Calculated properties

r2SCAN gives Mg2Zr2Ag (I4/mmm) an interband ε2 (0.5 eV) of 41, an interband ε2 (0.75 eV) of 39, an interband ε2 (1 eV) of 41, an interband ε2 (1.25 eV) of 39, an interband ε2 (1.5 eV) of 35 and an interband ε2 (2 eV) of 21.
r2SCAN predicts that Ir5In7 (I4mm) has an interband ε2 (3 eV) of 10 and an interband ε2 (5 eV) of 9.8.